Calculated properties

formula	space group	system	functional	remark	result
Mg6LaSc	P4/mmm	Zr substituting for Sc, 1 in 4	r2SCAN	-	near-Fermi-level density of states (DOS, window half-width ≈ 0.4 eV) 0.508 states/eV per atom
Mo3NbSSe7	No. 156	-	HSE03	-	near-Fermi-level density of states (DOS, window half-width ≈ 0.4 eV) 0.182 states/eV per atom
Y2SbTe	No. 166	Te_Sb^{×}, 28-atom cell	r2SCAN	-	near-Fermi-level density of states (DOS, window half-width ≈ 0.4 eV) 0.398 states/eV per atom
Ga3InBa2	No. 69	-	TASK	-	near-Fermi-level density of states (DOS, window half-width ≈ 0.4 eV) 0.417 states/eV per atom
BiCu3Ba2O6	No. 123	-	TM	-	near-Fermi-level density of states (DOS, window half-width ≈ 0.4 eV) 0.457 states/eV per atom
Sn4S5	No. 87	H_i^{×}, 36-atom cell	HSE06	-	near-Fermi-level density of states (DOS, window half-width ≈ 0.4 eV) 0.305 states/eV per atom
PdTi2Si2	No. 127	Pd_Ti^{×}, 30-atom cell	HISS	doubtful: the average over energy may be far from the value at the Fermi level itself, and can even change the other way	near-Fermi-level density of states (DOS, window half-width ≈ 0.4 eV) 0.339 states/eV per atom
Al4NiIr2Ru	No. 99	Cu_Ir (14-fold site), 1 in 8	AM05	-	near-Fermi-level density of states (DOS, window half-width ≈ 0.4 eV) 0.325 states/eV per atom
FeMnNi2	No. 123	-	mBEEF	-	near-Fermi-level density of states (DOS, window half-width ≈ 0.4 eV) 0.817 states/eV per atom; spin polarisation of the electronic states near the Fermi level -40.78 %; maximum atom-resolved spin moment 3.472 μ_B
Ca2Pt6Si3	P31m	neutral Ca vacancy, 33-atom cell	r²SCAN+SOC	-	near-Fermi-level density of states (DOS, window half-width ≈ 0.4 eV) 0.388 states/eV per atom
SnIr2Sc3	No. 123	-	PBEsol	-	near-Fermi-level density of states (DOS, window half-width ≈ 0.4 eV) 0.447 states/eV per atom
NbMoIr3Co3	Amm2	-	PBEsol	-	near-Fermi-level density of states (DOS, window half-width ≈ 0.4 eV) 0.820 states/eV per atom; spin polarisation of the electronic states near the Fermi level 1.45 %; maximum atom-resolved spin moment 0.228 μ_B; alloy formation enthalpy from the P-6m2 parent compounds Mo2Ir3Co3 and Nb2Ir3Co3 2.673 meV per atom
WTiZr3Si3	No. 188	Si_i^{×}, 32-atom cell	PBEsol	-	near-Fermi-level density of states (DOS, window half-width ≈ 0.4 eV) 0.525 states/eV per atom
Pt4SSe4Te3	No. 8	V_Se^{×} (site 4 of 4), 24-atom cell	HSE06	-	near-Fermi-level density of states (DOS, window half-width ≈ 0.4 eV) 0.228 states/eV per atom
enargite-type Cu3SbS4	-	-	HSE06	-	near-Fermi-level density of states (DOS, window half-width ≈ 0.4 eV) 0.007 states/eV per atom
Ag9Mg2Sr	No. 12	-	LDA	-	near-Fermi-level density of states (DOS, window half-width ≈ 0.4 eV) 0.328 states/eV per atom
NiCu3Zn2Se8	No. 44	-	PBEsol	-	near-Fermi-level density of states (DOS, window half-width ≈ 0.4 eV) 0.723 states/eV per atom; alloy formation enthalpy from the F-43m parent compounds Zn5NiSe8 and Cu5NiSe8 7.542 meV per atom
Pd6S	No. 163	Ni_Pd, 1 in 36	HSE06	-	near-Fermi-level density of states (DOS, window half-width ≈ 0.4 eV) 0.387 states/eV per atom
ZnAg4Mg2Ba	No. 166	-	HSE06	-	near-Fermi-level density of states (DOS, window half-width ≈ 0.4 eV) 0.370 states/eV per atom
Zr2HfAl4C6	No. 166	Al_Hf^{×}, 52-atom cell	HSEsol	-	near-Fermi-level density of states (DOS, window half-width ≈ 0.4 eV) 0.131 states/eV per atom
PdYMg2	No. 63	Pt_Pd, 1 in 6	r²SCAN+SOC	-	near-Fermi-level density of states (DOS, window half-width ≈ 0.4 eV) 0.527 states/eV per atom
NiPt2Co3Fe2	No. 5	Li_Ni, 1 in 4	r2SCAN	-	near-Fermi-level density of states (DOS, window half-width ≈ 0.4 eV) 0.709 states/eV per atom; spin polarisation of the electronic states near the Fermi level -64.17 %; total spin magnetic moment of the cell 50.11 μ_B; maximum atom-resolved spin moment 3.087 μ_B
Mo3TaSe7Te	No. 8	V_Se^{×} (site 3 of 7), 24-atom cell	r2SCAN	-	near-Fermi-level density of states (DOS, window half-width ≈ 0.4 eV) 0.231 states/eV per atom
Mg2Pd5Al	Pbam	-	r2SCAN	-	near-Fermi-level density of states (DOS, window half-width ≈ 0.4 eV) 0.221 states/eV per atom
anti-CdI2-type Ta2C	-	-	PBEsol+SOC	-	near-Fermi-level density of states (DOS, window half-width ≈ 0.4 eV) 0.270 states/eV per atom
Ir3Mo2B5	No. 44	C_i^{×}, 50-atom cell	PBEsol	-	near-Fermi-level density of states (DOS, window half-width ≈ 0.4 eV) 0.404 states/eV per atom
Ga4Ag8LaCa11	No. 139	-	HISS	-	near-Fermi-level density of states (DOS, window half-width ≈ 0.4 eV) 0.521 states/eV per atom
B2 AuSc	-	Cd_Sc, 1 in 16	r²SCAN-L	-	near-Fermi-level density of states (DOS, window half-width ≈ 0.4 eV) 0.743 states/eV per atom
Co6SiGe2	No. 189	As_Ge, 1 in 6	PBEsol	-	near-Fermi-level density of states (DOS, window half-width ≈ 0.4 eV) 1.245 states/eV per atom; spin polarisation of the electronic states near the Fermi level -52.42 %; total spin magnetic moment of the cell 15.22 μ_B; maximum atom-resolved spin moment 0.963 μ_B
SnInAg5	No. 123	V_In^{×}, 28-atom cell	LDA	doubtful	near-Fermi-level density of states (DOS, window half-width ≈ 0.4 eV) 0.365 states/eV per atom
Co3FeY2Si4	No. 115	-	r²SCAN-L	-	near-Fermi-level density of states (DOS, window half-width ≈ 0.4 eV) 0.578 states/eV per atom
Ni2PtTe3S3	No. 146	-	rev-vdW-DF2	-	near-Fermi-level density of states (DOS, window half-width ≈ 0.4 eV) 0.455 states/eV per atom